First-principles data

Q: What does RPBE//rev-vdW-DF2 give for loss of one H atom from adsorbed AlH<sub>2</sub>F to the surface, forming AlHF* and H*, on Al-terminated Al<sub>3</sub>Ti(110)?
A: The transition-state energy relative to the adsorbed reactant is 0.39 eV and the saddle-point energy with respect to the gaseous reactant is -0.99 eV.

Task: estimate the r²SCAN on r²SCAN+rVV10 geometries result for one H2O molecule in amorphous silicon nitride with 20 at.% incorporated H (SiN:H, simulated as Si<sub>44</sub>N<sub>62</sub>H<sub>26</sub>) (bottleneck of one cell, d(center–nearest atom) = 0.62 Å in the unperturbed host, guest–host d<sub>min</sub> = 1.40 Å for H···H) (remark: not checked against measurements; the glass is a bond-switching model; for the intact gas, which may also react with the glass).
Answer: activation energy for permeation, from the gas phase to the top of the easiest path through the glass 1.86 eV and migration energy E<sub>m</sub> (deepest site to the peak of the lowest-barrier path across the glass) 2.33 eV

Q: What does optB88-vdW//r²SCAN+rVV10 give for the reaction Ta(NMe2)5 → Ta(NMe2)4* + NMe2* (Ta(NMe2)5 = pentakis(dimethylamido)tantalum) at a full inhibitor layer of acetylacetone (enol) (bound by Hacac → C5H7O2* + ½ H2; 2.7 per nm²) on clean W(110) (simulation cell cross-section 1.48 nm²) (remark: not checked against measurements; from a constrained structure, not a true saddle)?
A: The transition-state energy referenced to the reactants at infinite separation is 4.22 eV, the reaction barrier from the adsorbed state is 5.21 eV and the E<sub>TS</sub>(inhibited) − E<sub>TS</sub>(uninhibited), each at its best site is 6.17 eV.

Task: estimate the transition-state theory on rev-vdW-DF2//r²SCAN+rVV10 result for the reaction EtI → C2H4* + I* + H* (in which further bonds part too; EtI = iodoethane) on clean Ru(0001) (1.01 nm² supercell, gas pressure 10 Pa) (remark: this method missed its lab check on sticking probabilities; a lower path may exist; a structure isn't fully relaxed; its electronic state is in doubt).
Answer: log10 of the fraction of impinging molecules that react at 250 °C 0.0

Task: estimate the r²SCAN on HSE06 geometries result for the O interstitial neighboring Si on the N site in β-trisilicon tetranitride (charge 0, spin 1/2, on the N site with 3 Si at a mean 1.74 Å, about C1 symmetry, nucleus: Si with 1 N at 2.07 Å and 1 Si at 2.27 Å, part of the defect and with the most spin) (remark: this charge is never the stable one; the isotropic part lacks core polarization).
Answer: A<sub>iso</sub>(²⁹Si) -27.6 MHz and silicon-29 dipolar hyperfine coupling constant (A∥ − A<sub>iso</sub>)/2 -86.4 MHz

Task: estimate the CCSD(T)//ωB97X-D3(BJ) result for gaseous InH3(OH2) (name: aquatrihydridoindium) (remark: not checked against measurements).
Answer: first vertical ionization energy 9.96 eV, IE_ad (cation made up of loosely associated fragments) 8.83 eV, AEA (anion consists of loosely bound fragments) 0.51 eV and vertical photodetachment energy of the anion (loosely associated fragments) 1.64 eV

Task: estimate the r²SCAN+rVV10 result for the etch step (*Ge)(*GeCl)(*Si)SiCl → the surface without it + SiCl2(g) (SiCl2 leaving, with its neighbour's Cl) on (100)-(2×1) Si<sub>0.5</sub>Ge<sub>0.5</sub> with one Cl on each dimer atom (1.22 nm^2 surface supercell) (remark: this method missed its lab check on desorption; for the first to leave a perfect terrace; one random arrangement of the alloy; other bonds change too).
Answer: ΔE to the separated products 4.35 eV

Q: What does DFT (PBEsol) give for Ag at the Cu/β-Si<sub>3</sub>N<sub>4</sub> coincidence phase boundary, (111) plane of Cu against (0001) plane of β-Si<sub>3</sub>N<sub>4</sub> (1 solute per 0.50 nm², 9:1 surface unit cell match, twist angle 0°, Si<sub>3</sub>N<sub>4</sub> strain -0.3% and -0.3%) (remark: the same calculation in r2SCAN missed its lab check; an idealized interface, with no sites tried inside the Si3N4; the conductor would break within itself first; the fracture surfaces are metastable; includes a transfer of charge that parted faces wouldn't have)?
A: The Rice-Wang strengthening energy per solute atom (positive = strengthening, negative = embrittling), solute remaining on the Si<sub>3</sub>N<sub>4</sub> surface is 0.34 eV.

Q: What does r2SCAN meta-GGA give for wurtzite-structure ZnO with 50% of its cation sites occupied by Mg ((0001) film, ε<sub>xx</sub> = ε<sub>yy</sub> = +2%, single SQS cell (Zn<sub>24</sub>Mg<sub>24</sub>O<sub>48</sub>), single ferroelectric domain) (remark: not checked against measurements)?
A: The elastic stiffness C<sub>11</sub> is 197 GPa, the elastic stiffness C<sub>12</sub> is 107 GPa, the elastic stiffness C<sub>13</sub> is 102 GPa, the elastic stiffness C<sub>33</sub> is 129 GPa and the elastic stiffness C<sub>44</sub> is 54 GPa.

Task: estimate the r²SCAN+rVV10 on r²SCAN geometries result for an extra Ru atom in hydrogenated amorphous silicon carbide (SiC:H) with 42% H (charge 0, mean over cells' lowest sites) (remark: not checked against measurements; the glass is a bond-switching model).
Answer: solution energy relative to bulk Ru 0.98 eV and solution energy relative to an isolated Ru atom -5.69 eV

Task: estimate the HISS result for N substituting for O in β-gallium sesquioxide (C2/m, No. 12) (O site surrounded by 3 Ga atoms averaging 1.91 Å away, m<sub>tot</sub>(q = +3) = 0 μB, m<sub>tot</sub>(q = +2) = 1 μB, q = +3 not in its ground-state configuration) (remark: one charge is never the lowest (negative U); a lower electronic state was found; such values missed their lab check).
Answer: vertical emission energy for radiative capture of an electron by the defect in charge state +3 2.52 eV

Q: What does ωB97X-D3(BJ) give for gaseous RhCl2Br⁺ (quartet, cation of: bromodichlororhodium) (remark: a ground state's spin is unsure)?
A: The energy of zero-point vibrations is 0.097 eV.